Relaxed structures from a DFT study of B on Ga's site at the threading edge (a-type) dislocation in GaN (P63mc)

They can include metastable forms and reference structures, such as a clean host or a free molecule. Learned potentials proposed many of the starting structures, and made any amorphous part.

The defect in the dipole's cell (BGa339N340), relaxed in r2SCAN:
680
Lattice="27.1075 0 -0.0001 1.6682 27.6389 -0.0003 0 0 10.3674" pbc="T T T"
Ga 19.478 0.188 0.001
Ga 22.83 0.221 0
Ga 16.118 0.285 0.001
Ga 26.224 0.367 0
Ga 2.528 0.545 0.001
Ga 12.714 0.485 0.002
Ga 5.933 0.69 0.001
Ga 9.309 0.669 0.001
Ga 7.628 3.456 0
Ga 19.667 16.671 0.009
Ga 25.589 16.987 0.001
Ga 13.761 17.241 0
Ga 4.522 17.371 -0.001
Ga 7.617 17.425 -0.001
Ga 10.711 17.38 0
Ga 18.471 19.756 0.018
Ga 26.862 19.925 0.004
Ga 15.45 19.967 0.002
Ga 2.867 20.079 -0.001
Ga 12.347 20.105 0.001
Ga 6.027 20.165 -0.001
Ga 9.196 20.174 0
Ga 24.697 22.501 0.004
Ga 17.558 22.569 0.007
Ga 28.099 22.707 -0.001
Ga 4.319 22.845 -0.001
Ga 14.188 22.768 0.002
Ga 7.609 22.905 0
Ga 10.889 22.879 0
Ga 19.433 25.128 0.006
Ga 22.836 25.09 0.004
Ga 16.005 25.348 0.004
Ga 26.261 25.261 0.001
Ga 2.562 25.447 0.001
Ga 12.618 25.535 0.002
Ga 5.936 25.583 0
Ga 9.275 25.617 0.001
Ga 21.113 22.307 0.054
N 22.659 16.72 1.841
N 21.195 19.455 1.777
N 18.03 8.436 1.946
N 21.161 8.389 1.945
N 24.297 8.436 1.945
N 14.935 8.569 1.946
N 27.402 8.573 1.943
N 3.32 8.792 1.936
N 11.918 8.782 1.938
N 6.138 9.19 1.887
N 9.1 9.179 1.889
N 19.633 11.19 1.936
N 22.697 11.184 1.934
N 16.592 11.315 1.939
N 25.741 11.311 1.936
N 1.63 11.531 1.936
N 13.604 11.536 1.939
N 4.565 11.825 1.922
N 10.673 11.821 1.924
N 7.621 11.941 1.918
N 21.168 13.941 1.922
N 18.152 14.044 1.929
N 24.182 14.034 1.927
N 15.184 14.296 1.938
N 27.156 14.276 1.934
N 3.026 14.52 1.933
N 12.208 14.527 1.936
N 6.076 14.658 1.932
N 9.163 14.66 1.933
N 19.687 16.73 1.926
N 25.58 17.015 1.939
N 16.763 17.051 1.935
N 1.462 17.24 1.938
N 13.768 17.261 1.941
N 4.518 17.382 1.94
N 7.618 17.433 1.941
N 10.716 17.392 1.941
N 23.904 19.736 1.864
N 18.437 19.791 1.947
N 26.89 19.942 1.943
N 15.435 19.979 1.944
N 2.878 20.081 1.945
N 12.341 20.109 1.947
N 6.031 20.163 1.947
N 9.195 20.173 1.948
N 19.478 0.167 1.969
N 22.828 0.196 1.967
N 16.122 0.258 1.969
N 26.222 0.334 1.964
N 2.526 0.511 1.966
N 12.718 0.453 1.969
N 9.31 0.645 1.973
N 5.933 0.667 1.972
N 17.84 2.919 1.963
N 21.15 2.889 1.961
N 24.476 2.944 1.961
N 14.498 3.036 1.965
N 0.74 3.078 1.962
N 11.093 3.237 1.97
N 4.159 3.266 1.968
N 7.628 3.444 1.983
N 19.528 5.63 1.956
N 22.785 5.634 1.955
N 16.267 5.702 1.958
N 26.062 5.715 1.957
N 2.279 5.872 1.961
N 12.963 5.852 1.963
N 5.696 6.142 1.973
N 9.558 6.125 1.975
N 21.118 22.303 2.012
N 17.554 22.549 1.97
N 24.709 22.485 1.969
N 28.109 22.688 1.958
N 4.322 22.827 1.957
N 14.184 22.75 1.962
N 7.609 22.89 1.957
N 10.887 22.865 1.959
N 19.436 25.107 1.978
N 22.835 25.073 1.976
N 26.262 25.232 1.966
N 16.007 25.319 1.969
N 2.562 25.416 1.962
N 12.62 25.51 1.966
N 5.935 25.558 1.964
N 9.275 25.596 1.965
Ga 22.608 18.507 2.522
Ga 19.759 18.553 2.543
Ga 19.488 2.019 2.592
Ga 22.821 2.045 2.592
Ga 16.148 2.11 2.593
Ga 26.188 2.173 2.592
Ga 12.758 2.3 2.595
Ga 2.485 2.352 2.595
Ga 5.919 2.527 2.599
Ga 9.331 2.507 2.599
Ga 21.156 4.732 2.59
Ga 17.88 4.764 2.591
Ga 24.441 4.785 2.59
Ga 0.653 4.914 2.59
Ga 14.58 4.879 2.591
Ga 4.047 5.105 2.595
Ga 11.202 5.079 2.596
Ga 7.635 5.311 2.635
Ga 16.436 7.543 2.592
Ga 19.58 7.471 2.591
Ga 22.743 7.475 2.59
Ga 25.896 7.554 2.59
Ga 1.899 7.696 2.592
Ga 13.336 7.68 2.593
Ga 4.914 7.905 2.592
Ga 10.324 7.893 2.594
Ga 21.164 10.223 2.588
Ga 18.077 10.273 2.59
Ga 24.255 10.271 2.589
Ga 15.028 10.41 2.591
Ga 27.309 10.413 2.589
Ga 3.2 10.633 2.586
Ga 12.037 10.627 2.587
Ga 6.118 10.98 2.586
Ga 9.12 10.973 2.587
Ga 19.635 13.014 2.585
Ga 22.699 13.006 2.583
Ga 16.599 13.149 2.587
Ga 25.735 13.142 2.586
Ga 1.613 13.374 2.585
Ga 13.623 13.382 2.587
Ga 4.585 13.637 2.588
Ga 10.652 13.636 2.589
Ga 7.62 13.742 2.588
Ga 21.185 15.748 2.57
Ga 18.138 15.864 2.581
Ga 24.183 15.854 2.57
Ga 15.199 16.142 2.586
Ga 27.145 16.117 2.584
Ga 3.028 16.347 2.589
Ga 12.206 16.357 2.59
Ga 6.08 16.477 2.59
Ga 9.157 16.48 2.59
Ga 16.87 18.892 2.594
Ga 25.453 18.859 2.578
Ga 1.37 19.071 2.591
Ga 13.849 19.096 2.591
Ga 4.474 19.211 2.589
Ga 10.751 19.222 2.591
Ga 7.615 19.261 2.59
Ga 23.068 21.423 2.568
Ga 19.2 21.517 2.578
Ga 26.487 21.739 2.581
Ga 15.798 21.786 2.583
Ga 2.702 21.903 2.586
Ga 12.5 21.936 2.588
Ga 5.981 21.993 2.588
Ga 9.239 22.005 2.589
Ga 21.131 24.173 2.594
Ga 24.591 24.314 2.592
Ga 17.669 24.382 2.591
Ga 28.011 24.514 2.59
Ga 14.268 24.585 2.591
Ga 4.279 24.66 2.59
Ga 7.611 24.727 2.591
Ga 10.927 24.702 2.591
Ga 22.824 26.935 2.592
Ga 19.454 26.97 2.593
Ga 26.222 27.072 2.592
Ga 16.049 27.164 2.593
Ga 2.524 27.251 2.593
Ga 5.924 27.402 2.593
Ga 9.285 27.444 2.594
Ga 12.647 27.358 2.594
Ga 7.615 8.458 2.717
N 22.63 18.45 4.429
N 21.157 4.746 4.548
N 17.884 4.777 4.55
N 24.439 4.802 4.548
N 0.647 4.936 4.55
N 16.445 7.538 4.538
N 19.583 7.471 4.538
N 22.741 7.476 4.538
N 25.888 7.552 4.536
N 1.879 7.686 4.531
N 13.356 7.667 4.534
N 4.878 7.88 4.521
N 10.359 7.865 4.524
N 7.615 8.161 4.509
N 21.164 10.215 4.53
N 18.074 10.261 4.532
N 24.259 10.26 4.53
N 15.022 10.391 4.532
N 27.314 10.396 4.53
N 3.208 10.613 4.526
N 12.029 10.605 4.529
N 6.133 10.937 4.504
N 9.105 10.928 4.506
N 19.63 13.001 4.524
N 22.706 12.992 4.519
N 16.584 13.127 4.526
N 25.749 13.123 4.525
N 1.629 13.352 4.527
N 13.608 13.359 4.531
N 4.6 13.614 4.521
N 10.637 13.611 4.523
N 7.62 13.721 4.518
N 21.189 15.73 4.511
N 18.12 15.837 4.511
N 24.2 15.83 4.512
N 15.19 16.119 4.531
N 27.156 16.095 4.523
N 3.038 16.33 4.53
N 12.197 16.338 4.532
N 6.084 16.464 4.529
N 9.153 16.466 4.53
N 19.729 18.503 4.478
N 25.441 18.839 4.528
N 16.884 18.872 4.537
N 1.362 19.059 4.54
N 13.856 19.083 4.54
N 4.472 19.205 4.539
N 10.753 19.215 4.54
N 7.615 19.258 4.539
N 2.697 21.916 4.55
N 5.98 22.004 4.548
N 9.242 22.014 4.549
N 19.489 2.038 4.557
N 16.146 2.132 4.558
N 22.823 2.067 4.555
N 26.189 2.203 4.554
N 12.756 2.33 4.561
N 2.486 2.385 4.559
N 9.328 2.531 4.57
N 5.92 2.552 4.569
N 14.586 4.896 4.552
N 4.041 5.131 4.559
N 11.207 5.103 4.561
N 7.632 5.323 4.594
N 23.065 21.447 4.571
N 19.201 21.54 4.563
N 15.806 21.797 4.556
N 26.479 21.752 4.552
N 12.506 21.944 4.551
N 21.128 24.181 4.577
N 24.59 24.34 4.564
N 17.667 24.411 4.563
N 28.011 24.543 4.555
N 14.268 24.609 4.558
N 4.28 24.685 4.554
N 7.612 24.747 4.554
N 10.927 24.722 4.555
N 19.452 26.991 4.564
N 22.823 26.954 4.564
N 26.224 27.103 4.558
N 16.045 27.194 4.561
N 2.527 27.285 4.557
N 5.927 27.431 4.559
N 12.643 27.385 4.561
N 9.284 27.468 4.561
Ga 19.478 0.189 5.185
Ga 22.83 0.221 5.184
Ga 16.118 0.285 5.186
Ga 26.224 0.367 5.185
Ga 2.528 0.545 5.185
Ga 12.714 0.485 5.186
Ga 5.933 0.69 5.185
Ga 9.309 0.669 5.185
Ga 17.84 2.939 5.182
Ga 21.152 2.908 5.182
Ga 24.477 2.968 5.181
Ga 0.739 3.108 5.181
Ga 14.498 3.062 5.182
Ga 4.159 3.301 5.182
Ga 11.091 3.269 5.182
Ga 7.628 3.456 5.184
Ga 19.531 5.639 5.179
Ga 22.784 5.645 5.179
Ga 16.272 5.711 5.178
Ga 26.058 5.727 5.176
Ga 2.271 5.885 5.172
Ga 12.97 5.861 5.174
Ga 5.697 6.171 5.17
Ga 9.555 6.15 5.171
Ga 18.032 8.43 5.181
Ga 21.161 8.386 5.18
Ga 24.296 8.431 5.179
Ga 14.939 8.554 5.182
Ga 27.397 8.561 5.18
Ga 3.311 8.771 5.179
Ga 11.927 8.759 5.181
Ga 6.168 9.133 5.158
Ga 9.068 9.121 5.159
Ga 19.631 11.179 5.18
Ga 22.701 11.174 5.179
Ga 16.584 11.297 5.18
Ga 25.749 11.296 5.18
Ga 1.639 11.51 5.177
Ga 13.594 11.512 5.179
Ga 4.584 11.797 5.174
Ga 10.653 11.792 5.175
Ga 7.621 11.917 5.173
Ga 21.173 13.928 5.176
Ga 18.139 14.022 5.179
Ga 24.193 14.019 5.175
Ga 15.169 14.272 5.179
Ga 27.172 14.255 5.176
Ga 3.042 14.498 5.18
Ga 12.192 14.505 5.181
Ga 6.083 14.643 5.179
Ga 9.156 14.644 5.18
Ga 19.674 16.689 5.159
Ga 22.678 16.709 5.218
Ga 16.757 17.026 5.184
Ga 25.589 16.994 5.168
Ga 1.468 17.22 5.184
Ga 13.763 17.24 5.184
Ga 4.522 17.371 5.183
Ga 7.617 17.425 5.183
Ga 10.711 17.38 5.184
Ga 23.841 19.676 5.222
Ga 18.484 19.765 5.173
Ga 26.86 19.93 5.184
Ga 15.457 19.967 5.187
Ga 2.867 20.079 5.185
Ga 12.35 20.105 5.186
Ga 6.027 20.165 5.184
Ga 9.197 20.174 5.184
Ga 21.101 22.312 5.214
Ga 24.699 22.495 5.185
Ga 17.558 22.572 5.188
Ga 28.101 22.708 5.183
Ga 4.319 22.845 5.183
Ga 14.189 22.767 5.184
Ga 7.61 22.905 5.183
Ga 10.89 22.879 5.184
Ga 19.431 25.13 5.192
Ga 22.836 25.091 5.19
Ga 16.004 25.349 5.187
Ga 26.262 25.26 5.188
Ga 2.563 25.447 5.185
Ga 12.618 25.535 5.185
Ga 5.936 25.583 5.184
Ga 9.275 25.617 5.185
Ga 21.209 19.135 5.389
N 26.217 0.327 7.149
N 2.524 0.509 7.15
N 17.841 2.918 7.147
N 21.15 2.887 7.145
N 24.475 2.942 7.145
N 14.499 3.036 7.149
N 0.738 3.076 7.147
N 19.529 5.631 7.14
N 22.785 5.635 7.139
N 16.268 5.703 7.142
N 26.061 5.716 7.141
N 2.277 5.873 7.145
N 12.964 5.852 7.147
N 18.033 8.441 7.13
N 21.162 8.394 7.129
N 24.295 8.441 7.129
N 14.935 8.568 7.129
N 27.399 8.578 7.128
N 3.319 8.791 7.119
N 11.918 8.782 7.122
N 6.137 9.19 7.071
N 9.101 9.179 7.073
N 19.64 11.206 7.121
N 22.697 11.199 7.119
N 16.593 11.315 7.122
N 25.734 11.326 7.121
N 1.63 11.53 7.119
N 13.605 11.537 7.123
N 4.564 11.825 7.106
N 10.673 11.822 7.107
N 7.621 11.942 7.101
N 18.151 14.04 7.112
N 21.185 13.988 7.107
N 24.165 14.08 7.109
N 15.187 14.297 7.123
N 27.158 14.273 7.117
N 3.025 14.52 7.118
N 12.209 14.528 7.119
N 6.076 14.658 7.116
N 9.164 14.661 7.117
N 19.675 16.714 7.075
N 25.599 16.998 7.101
N 16.77 17.052 7.124
N 1.461 17.238 7.123
N 13.772 17.261 7.124
N 4.518 17.382 7.123
N 7.618 17.433 7.124
N 10.717 17.392 7.125
N 18.51 19.774 7.108
N 26.834 19.921 7.125
N 15.458 19.976 7.128
N 2.86 20.077 7.13
N 12.349 20.107 7.132
N 6.025 20.162 7.131
N 9.196 20.172 7.132
N 14.185 22.748 7.145
N 28.098 22.675 7.143
N 4.318 22.824 7.141
N 7.608 22.889 7.141
N 10.887 22.864 7.142
N 2.558 25.41 7.147
N 5.933 25.557 7.147
N 9.275 25.595 7.149
N 19.48 0.161 7.153
N 22.825 0.188 7.151
N 16.124 0.254 7.153
N 12.719 0.452 7.153
N 9.31 0.645 7.156
N 5.933 0.666 7.155
N 11.093 3.236 7.154
N 4.158 3.266 7.152
N 7.628 3.443 7.167
N 5.696 6.142 7.157
N 9.558 6.125 7.158
N 22.668 16.957 7.16
N 21.357 19.239 7.213
N 23.733 19.517 7.188
N 21.099 22.255 7.178
N 24.677 22.415 7.151
N 17.554 22.54 7.154
N 19.438 25.096 7.162
N 22.829 25.052 7.161
N 26.249 25.21 7.152
N 16.008 25.316 7.153
N 12.62 25.51 7.15
B 22.595 18.536 7.697
Ga 19.489 2.015 7.776
Ga 22.82 2.04 7.775
Ga 16.149 2.107 7.776
Ga 26.186 2.168 7.776
Ga 12.759 2.3 7.779
Ga 2.483 2.35 7.779
Ga 5.918 2.527 7.782
Ga 9.331 2.507 7.783
Ga 21.157 4.731 7.774
Ga 17.881 4.763 7.774
Ga 24.44 4.784 7.773
Ga 0.652 4.913 7.774
Ga 14.581 4.879 7.775
Ga 4.046 5.105 7.779
Ga 11.203 5.079 7.78
Ga 7.634 5.31 7.819
Ga 16.438 7.545 7.775
Ga 19.582 7.473 7.774
Ga 22.743 7.477 7.774
Ga 25.895 7.556 7.774
Ga 1.897 7.698 7.775
Ga 13.337 7.68 7.777
Ga 4.913 7.905 7.775
Ga 10.324 7.893 7.777
Ga 21.166 10.23 7.772
Ga 18.082 10.28 7.773
Ga 24.253 10.278 7.772
Ga 15.029 10.41 7.774
Ga 27.303 10.42 7.772
Ga 3.199 10.632 7.77
Ga 12.038 10.628 7.771
Ga 6.118 10.98 7.769
Ga 9.12 10.973 7.77
Ga 19.65 13.036 7.767
Ga 22.699 13.026 7.767
Ga 16.6 13.147 7.771
Ga 25.721 13.164 7.767
Ga 1.612 13.371 7.769
Ga 13.625 13.383 7.771
Ga 4.584 13.637 7.772
Ga 10.653 13.636 7.773
Ga 7.62 13.742 7.772
Ga 21.203 15.816 7.75
Ga 18.143 15.855 7.767
Ga 24.172 15.913 7.758
Ga 15.202 16.144 7.772
Ga 27.148 16.109 7.77
Ga 3.028 16.348 7.773
Ga 12.208 16.358 7.774
Ga 6.079 16.478 7.773
Ga 9.158 16.48 7.774
Ga 19.761 18.493 7.776
Ga 25.41 18.806 7.775
Ga 16.904 18.898 7.77
Ga 1.342 19.069 7.771
Ga 13.862 19.096 7.774
Ga 4.465 19.21 7.772
Ga 10.755 19.222 7.774
Ga 7.613 19.261 7.773
Ga 23.004 21.34 7.765
Ga 19.189 21.513 7.774
Ga 26.473 21.72 7.769
Ga 15.796 21.787 7.77
Ga 2.697 21.9 7.77
Ga 12.501 21.935 7.772
Ga 5.979 21.992 7.772
Ga 9.239 22.004 7.773
Ga 21.128 24.143 7.775
Ga 24.576 24.27 7.77
Ga 17.668 24.377 7.775
Ga 28.006 24.503 7.773
Ga 14.268 24.583 7.775
Ga 4.276 24.657 7.774
Ga 7.61 24.726 7.775
Ga 10.927 24.702 7.775
Ga 22.823 26.922 7.776
Ga 19.457 26.963 7.777
Ga 26.215 27.058 7.775
Ga 2.521 27.246 7.776
Ga 16.05 27.162 7.777
Ga 5.923 27.401 7.777
Ga 9.284 27.444 7.777
Ga 12.647 27.357 7.777
Ga 7.616 8.458 7.901
N 22.638 18.456 9.362
N 19.489 2.037 9.74
N 16.146 2.132 9.741
N 22.823 2.066 9.739
N 26.189 2.203 9.737
N 12.756 2.329 9.744
N 2.486 2.384 9.742
N 21.157 4.745 9.732
N 17.884 4.776 9.733
N 24.439 4.802 9.731
N 0.647 4.936 9.733
N 14.586 4.896 9.736
N 4.041 5.131 9.743
N 11.207 5.103 9.745
N 16.444 7.537 9.721
N 19.583 7.47 9.722
N 22.741 7.475 9.721
N 25.888 7.551 9.719
N 1.879 7.686 9.714
N 13.355 7.667 9.717
N 4.878 7.879 9.705
N 10.359 7.865 9.707
N 7.615 8.161 9.693
N 21.164 10.214 9.714
N 18.073 10.26 9.715
N 24.259 10.26 9.713
N 15.02 10.389 9.716
N 27.315 10.396 9.713
N 3.209 10.612 9.71
N 12.028 10.605 9.712
N 6.133 10.937 9.688
N 9.105 10.928 9.689
N 19.629 12.997 9.704
N 22.706 12.992 9.703
N 16.58 13.123 9.71
N 25.749 13.122 9.705
N 1.63 13.35 9.711
N 13.607 13.359 9.714
N 4.6 13.613 9.705
N 10.637 13.611 9.707
N 7.62 13.72 9.702
N 21.161 15.718 9.676
N 18.115 15.828 9.7
N 24.222 15.819 9.684
N 15.187 16.119 9.715
N 27.158 16.093 9.713
N 3.039 16.329 9.714
N 12.196 16.338 9.716
N 6.084 16.464 9.713
N 9.153 16.466 9.714
N 19.657 18.453 9.671
N 25.46 18.817 9.712
N 16.875 18.878 9.713
N 1.363 19.06 9.719
N 13.852 19.082 9.722
N 4.472 19.205 9.721
N 10.752 19.215 9.723
N 7.614 19.258 9.722
N 23.043 21.469 9.742
N 26.473 21.746 9.74
N 15.804 21.798 9.741
N 2.696 21.916 9.734
N 12.505 21.945 9.735
N 5.98 22.004 9.732
N 9.241 22.014 9.733
N 24.589 24.338 9.74
N 17.668 24.408 9.745
N 28.01 24.542 9.737
N 14.268 24.609 9.741
N 4.279 24.685 9.737
N 7.612 24.748 9.738
N 10.927 24.723 9.739
N 19.453 26.989 9.747
N 22.823 26.953 9.746
N 26.223 27.102 9.74
N 16.045 27.193 9.744
N 2.526 27.284 9.74
N 5.927 27.431 9.743
N 12.643 27.385 9.745
N 9.284 27.468 9.744
N 9.328 2.531 9.753
N 5.92 2.552 9.752
N 7.632 5.323 9.778
N 19.202 21.525 9.757
N 21.127 24.173 9.757
Ga 6.168 9.133 10.341
Ga 9.068 9.121 10.343
Ga 22.669 16.712 10.271
Ga 21.215 19.165 10.345
Ga 23.839 19.688 10.285
Ga 17.84 2.938 10.366
Ga 21.152 2.907 10.365
Ga 24.477 2.967 10.364
Ga 0.739 3.108 10.364
Ga 14.498 3.062 10.365
Ga 4.159 3.301 10.365
Ga 11.091 3.269 10.366
Ga 19.531 5.638 10.363
Ga 22.784 5.644 10.362
Ga 16.272 5.71 10.361
Ga 26.058 5.727 10.36
Ga 2.271 5.885 10.355
Ga 12.97 5.861 10.357
Ga 5.697 6.171 10.354
Ga 9.555 6.15 10.354
Ga 18.032 8.428 10.364
Ga 21.161 8.386 10.363
Ga 24.296 8.43 10.363
Ga 14.939 8.553 10.365
Ga 27.397 8.561 10.363
Ga 3.311 8.77 10.362
Ga 11.927 8.759 10.364
Ga 19.63 11.177 10.362
Ga 22.701 11.173 10.361
Ga 16.583 11.294 10.365
Ga 25.75 11.295 10.361
Ga 1.639 11.509 10.361
Ga 13.594 11.512 10.362
Ga 4.584 11.797 10.357
Ga 10.653 11.792 10.359
Ga 7.621 11.917 10.356
Ga 21.17 13.923 10.356
Ga 18.136 14.015 10.363
Ga 24.194 14.016 10.36
Ga 15.169 14.272 10.362
Ga 27.172 14.252 10.36
Ga 3.042 14.498 10.363
Ga 12.192 14.505 10.364
Ga 6.082 14.643 10.363
Ga 9.156 14.644 10.363
Ga 16.755 17.029 10.359
Ga 1.469 17.222 10.365
